Computed values

r2SCAN gives Sc4MgSi2 [P31m] a formation energy of -0.52 eV/atom.
r2SCAN+rVV10 gives PtO(SeO4) [P212121] a density of 6.23 g/cm³, an energy above competing phases of 103 meV/atom and a cohesive energy of 3.83 eV/atom.
r2SCAN predicts that ordered Mg0.25Zn0.75S [No. 139] has a volume of 16.6 Å³/atom.
r2SCAN predicts that MgCoCuSn [F-43m] has a largest atomic moment of 1.48 μB, a magnetisation of 0.00 T, a size of the spin polarisation at Fermi level of 0.00 % and a lead of parallel spins over the best other order of -32 meV per magnetic atom.
r2SCAN+U gives KMgFe(PO4)2 [No. 14] a largest atomic moment of 3.94 μB, a magnetisation of 0.00 T and a lead of parallel spins over the best other order of -8 meV per magnetic atom.
r2SCAN+rVV10 gives Sn3O2 [No. 4] a density of 6.10 g/cm³, an energy above competing phases of 36 meV/atom, a cohesive energy of 4.35 eV/atom and a states at Fermi level of 0.01 per eV per atom.
r2SCAN+rVV10 predicts that ScTaO3S [No. 2] has an energy above competing phases of 59 meV/atom.
r2SCAN+U gives MnSi2B2O8 [No. 14] a shear modulus of 64 GPa and a Young's modulus of 164 GPa.
r2SCAN predicts that Ta3CN [No. 160] has a magnetic moment of 0.00 μB/atom.
r2SCAN predicts that AlB2-type MgB2 [No. 191] has a formation energy of -0.18 eV/atom. In experiments on MgB2 (P6/mmm), the formation enthalpy is -13.3 kcal/mol (298 K).
r2SCAN+U predicts that AgFe4F14 [No. 14] has a largest atomic moment of 4.09 μB, a magnetisation of 0.00 T and a lead of parallel spins over the best other order of -102 meV per magnetic atom.
r2SCAN gives NaCrP2S6 [No. 14] a bulk modulus of 17 GPa.
r2SCAN+U predicts that CuFeO2 [No. 122] has a density of 5.36 g/cm³ and an energy above competing phases of 135 meV/atom. Experiment gives CuFeO2 (delafossite, R-3m) a density of 5.41 g/cm³ (natural mineral).
r2SCAN predicts that Mg2NbN3 [No. 37] has a formation energy of -1.03 eV/atom.
r2SCAN predicts that Li7O2 [P-3m1] has a density of 1.26 g/cm³, an energy above competing phases of 97 meV/atom, a cohesive energy of 3.08 eV/atom and a states at Fermi level of 0.16 per eV per atom.
r2SCAN predicts that Sr3LaScN4 [No. 15] has a density of 4.77 g/cm³, an energy above competing phases of 51 meV/atom and a cohesive energy of 4.76 eV/atom.